{"formula": "GaInO3", "sg": "R3c, no. 161", "case": "-3% biaxial strain in the (0001) plane", "xc": "DFT-PBEsol", "softest optical mode frequency at q = 0 (negative if unstable) [1/cm]": 138.5, "mean high-frequency relative permittivity": 4.581, "zero-frequency electronic refractive index (directional average)": 2.140}
{"formula": "ClFSn", "sg": "P4/nmm, no. 129", "case": "on the lattice of PbFCl", "xc": "DFT-r2SCAN", "softest optical mode frequency at q = 0 (negative if unstable) [1/cm]": -104.8}
{"formula": "CdHgCu4Si2Se8", "sg": "Pm", "xc": "PET-OMat-S+D3(BJ) (machine-learned potential)", "softest optical mode frequency at q = 0 (negative if unstable) [1/cm]": 24.01}
{"formula": "ordered W0.5Mo0.5SSe", "case": "2D form, +3.2% uniaxial strain along a shortest lattice vector", "xc": "GFN1-xTB (tight binding)", "softest optical mode frequency at q = 0 (negative if unstable) [1/cm]": 93.81}
{"formula": "alpha-AlLiO2", "case": "-1% uniaxial strain along [0001]", "xc": "DFT-PBE", "softest optical mode frequency at q = 0 (negative if unstable) [1/cm]": 247.6, "mean high-frequency relative permittivity": 3.100}
{"formula": "ordered Hf0.5Zr0.5O2", "sg": "P-4m2, no. 115", "xc": "SevenNet-0+D3(BJ) (machine-learned potential)", "softest optical mode frequency at q = 0 (negative if unstable) [1/cm]": 63.83}
{"formula": "Co2CuTa", "sg": "P4/mmm, no. 123", "xc": "EAM (force field)", "remark": "doubtful: it relaxed to a cell whose proportions differ from the given one's by over 8%", "softest optical mode frequency at q = 0 (negative if unstable) [1/cm]": 135.2}
{"formula": "PbZrO2Se", "sg": "P4/mmm", "case": "at 7.5 GPa", "xc": "DFT-PBEsol", "softest optical mode frequency at q = 0 (negative if unstable) [1/cm]": -220.0}
{"formula": "R8 Si", "sg": "R-3, no. 148", "case": "at 5 GPa", "xc": "EDIP (force field)", "softest optical mode frequency at q = 0 (negative if unstable) [1/cm]": -71.54}
{"formula": "marcasite-type RuAs2", "sg": "Pnnm", "xc": "WC", "softest optical mode frequency at q = 0 (negative if unstable) [1/cm]": 126.9}
{"formula": "Ge2ScSbTe5", "sg": "Cm", "xc": "PET-OMat-S (machine-learned potential)", "softest optical mode frequency at q = 0 (negative if unstable) [1/cm]": -58.55}
{"formula": "FeSe", "case": "2D form, +2% biaxial strain in its plane", "xc": "DFT-PBEsol", "remark": "doubtful", "softest optical mode frequency at q = 0 (negative if unstable) [1/cm]": 149.4}